## sublimation 1/2 Ga2(OtBu)6(s) → GaC12H27O3(g), molecular crystal, space group P-1, 1 formula unit per primitive cell, hypothetical packing copied from the In analogue, an ordered model of a disordered crystal
r²SCAN+rVV10//rev-vdW-DF2 results
remark: the same calculation in rev-vdW-DF2 missed its lab check on differences between like compounds
static sublimation energy (no vibrations): 177.8 kJ/mol
sublimation enthalpy at 298 K: 173.1 kJ/mol

## ZrO2 (monoclinic, P21/c) with an overall La cation-site occupancy of 6.25%, a compensating O-site vacancy fraction of 1.56% and dopants filling in sequence consecutive cation planes parallel to the polar phase's ac plane, Zr30La2O63 supercell, zero stress
HSE06 on r²SCAN+rVV10 geometries results
remark: not checked against measurements
energy relative to the polar Pca21 phase: -36.8 meV per formula unit